With r2SCAN+rVV10 shifted to the HSE06 gap, we obtain for K4Tb3ErSe8 (R-3m) an index of refraction at 589 nm for light polarized perpendicular to the c-axis of 2.49 and a refractive index along the c axis at 589 nm of 2.31.
Calculations on KAcO2 (R-3m, #166) with r2SCAN shifted to the HSE06 gap yield an index of refraction at 589 nm for light polarized perpendicular to the c-axis of 1.88 and a refractive index along the c axis at 589 nm of 1.80.
With r2SCAN+rVV10 shifted to the HSE06 gap, we obtain for RbGeCl2F (P2_1/m, #11) a refractive index for 589 nm light polarised parallel to the a-axis of 1.59, a refractive index at 589 nm normal to the ab plane of 1.74 and an index of refraction along b at a wavelength of 589 nm of 1.76.
Calculations on Li3AlH6 (P2_1/c, #14) with r2SCAN shifted to the HSE06 gap yield an index of refraction along b at a wavelength of 589 nm of 1.92, an index of refraction at 589 nm along a principal axis tilted 6° from a of 1.94 and a refractive index at 589 nm approximately along c* of 1.96.
With r2SCAN+U shifted to the HSE06 gap, we obtain for BiCoSnO5 (C2/c, #15) a refractive index n for 589 nm light polarised at 30° to the c axis of 2.25, an index of refraction at 589 nm along a principal axis tilted 54° from a of 2.35 and an index of refraction along b at a wavelength of 589 nm of 2.43.
Calculations on CuPuBr6 (C2/m, #12) with r2SCAN+rVV10 shifted to the HSE06 gap yield an index of refraction along b at a wavelength of 589 nm of 2.41, a refractive index n for 589 nm light polarised at 56° to the c axis of 2.63 and an index of refraction at 589 nm along a principal axis tilted 34° from a of 3.17.
With r2SCAN+rVV10 shifted to the HSE06 gap, we obtain for ordered Zr0.5Ti0.5S2 (C2/m, #12) a n(589 nm) for E ⊥ bc of 3.68, an index of refraction along b at a wavelength of 589 nm of 4.19 and a refractive index along the c axis at 589 nm of 4.26.
Calculations on RbLiBeH4 (P2_1/m, #11) with r2SCAN shifted to the HSE06 gap yield an index of refraction at 589 nm along a principal axis tilted 36° from a of 1.69, a refractive index n for 589 nm light polarised at 51° to the c axis of 1.70 and an index of refraction along b at a wavelength of 589 nm of 1.72.